Simulation summary

| formula | symmetry | theory | remark | formation energy per atom [eV/atom] |
|---|---|---|---|---|
| trigonal ordered Hg0.25Zn0.75S0.625Se0.375 | P3m1 | PET-OMat-S (machine-learned potential) | - | -0.59 |
| orthorhombic Ta3GaC | Cmcm | OFR2 | doubtful: it includes the strain energy of another functional's geometry | -0.54 |
| rhombohedral Cu3NbSe3Te | R3m | r²SCAN+D3(BJ)-ATM | - | -0.52 |
| Ga2TiO5 | Cmcm | PBEsol | - | -2.35 |